Hg2SiGeO6 (R-3)
functional: DFT-PBEsol
Poisson's ratio (Hill average): 0.293
longitudinal speed of sound in a polycrystal: 5.955 km/s
transverse speed of sound in a polycrystal: 3.223 km/s
elastic Debye temperature: 494.4 K

CaPd4In2Sn (R-3m)
functional: DFT-PBEsol
elastic constant C33: 154.9 GPa
elastic constant C44: 22.03 GPa
Poisson's ratio (Hill average): 0.373

Ba1 Bi1 Cl1 Sr1 (Cm)
functional: PET-MAD-S 1.6 (machine-learned potential)
volume: 38.8 Å³ per atom

Mo4 S5 Se2 Te1, Se-site Cl (Cl_Se) (site 2 of 2) in a sheet, site fraction 1/8
functional: DFT-r2SCAN
remark: doubtful
ionization potential: 4.43 eV

(100) N5 Sn2 Ti3 surface (C2/m), 5.0 Å thick
functional: DFT-PBEsol
surface energy: 0.22 J/m²

Ga3NPSb (Cm), (010) surface, 5.6 Å film
functional: DFT (LDA)
ionization potential: 5.23 eV

1T'-TaTe2 (C2/m), Bi substituting for Te (site 3 of 3), 1 in 18
functional: HSE06+D3(BJ)
density of states within about 0.4 eV of the Fermi level: 0.289 states/eV per atom

SrGaSi (P-6m2), Ni substituting for Ga, 1 in 8
functional: DFT-HSE06
density of states within about 0.4 eV of the Fermi level: 0.288 states/eV per atom

(001) Al1 La1 Pt1 surface (Pnma), 3.9 Å thick
functional: DFT-PBEsol
mean distance to the nearest neighbour: 2.578 Å
distance between the film's outermost nuclei: 3.006 Å
shortest distance between two atoms: 2.514 Å

Ba1 Pt1 Zn1 (P6₃/mmc), neutral Pt vacancy (V_Pt), 24 atoms per supercell
functional: rev-vdW-DF2
density of states within about 0.4 eV of the Fermi level: 0.467 states/eV per atom

CsCaSbBr6 (P312), (11-20) surface, 7.3 Å film
functional: DFT-HSE06
calculated band gap: 3.83 eV

VCoAs (Pnma), (001) surface, 3.4 Å film
functional: DFT (LDA)
remark: doubtful: it includes the strain energy of another functional's geometry
surface energy: 2.20 J/m²

gallium(III) selenide (C2/m), isolated sheet, thickness 1 layer
functional: rVV10
ionization potential: 5.37 eV

TiHfTaSe6 (P3m1)
functional: r2SCAN+rVV10+SOC
density of states within about 0.4 eV of the Fermi level: 0.326 states/eV per atom

SrCaAg (C2/m), (001) surface, 21.7 Å film
functional: DFT-r2SCAN
work function: 2.75 eV

Mg1 Ni3 Pd1 Pt4 (Fmm2)
functional: DFT-PBEsol
volume: 13.5 Å³ per atom

As2 Hf1 Mg1 (R3m)
functional: DFT-PBEsol
elastic Debye temperature: 240.7 K

Al1 Au1 Ta2 (P4/mmm)
functional: MACE-MPA-0 (machine-learned potential)
elastic constant C44: 106.2 GPa
Poisson's ratio (Hill average): 0.347
longitudinal speed of sound in a polycrystal: 4.302 km/s
transverse speed of sound in a polycrystal: 2.084 km/s
elastic Debye temperature: 271.3 K

Mn2 Ni1 O8 (P3̄), isolated sheet, 2 layers thick
functional: r2SCAN+rVV10
electron affinity: 7.10 eV

AgIn5S4Se4 (P-42m), Zn substituting for In (next to 2 S and 2 Se), 1 in 10
functional: MS1
remark: doubtful: the moment doesn't fit the electron count, so bands are partly filled on this k-mesh
net spin moment of the cell: 0.738 μB
largest spin moment on one atom: 0.085 μB

Cr1 F6 Ni1 (R3̄), F-site Cl (Cl_F), site fraction 1/24
functional: N12-SX
calculated gap between filled and empty levels: 1.933 eV
net spin moment of the cell: 0.000 μB
largest spin moment on one atom: 1.785 μB

F6 Li1 Rb1 Si1 (P312), neutral F vacancy (V_F), 27 atoms per supercell
functional: DFT-HSE06
calculated widest gap near the Fermi level: 5.907 eV
calculated gap between filled and empty levels: 2.418 eV
net spin moment of the cell: 1 μB
largest spin moment on one atom: 0.129 μB

BaCu2Ga5 (Immm)
functional: DFT-r2SCAN
volume: 18.7 Å³ per atom

F6 Hf1 V1 (Fm3̄m), F-site Cl (Cl_F), 4.17% Cl doping
functional: DFT-r2SCAN
calculated gap between filled and empty levels: 1.879 eV